First-principles data

Q: What does r2SCAN shifted to the HSE06 gap give for orthorhombic LaV₂O₆(IO₃) [Pbcm]?
A: The static index of refraction (electronic only) is 2.07, the high-frequency dielectric constant is 4.30, the refractive index at 589 nm is 2.14, the birefringence in the long-wavelength limit is 0.074, the birefringence at a wavelength of 589 nm is 0.076 and the Abbe number V_d is 22.

Q: What does r2SCAN+rVV10 give for monoclinic Ba₃Ga₂Sb₄ [C2/c]?
A: The C11 is 61.0 GPa, the C12 is 16.7 GPa, the C13 is 23.4 GPa, the C22 is 84.1 GPa, the C23 is 18.4 GPa and the C33 is 56.0 GPa.

Q: What does r²SCAN give for tetragonal Hf₃Rh [P4/mmm]?
A: The CIELAB lightness L* is 80, the a* is -3, the yellowness (b*) is 6 and the C* value in CIELAB color space is 7.

Q: What does r2SCAN+U give for Ag(VO)2(PO4)2 [P21/c]?
A: The EFG tensor eigenvalue V_zz for Ag is -5.42 ×10²¹ V/m² and the asymmetry parameter of the electric field gradient at Ag is 0.61.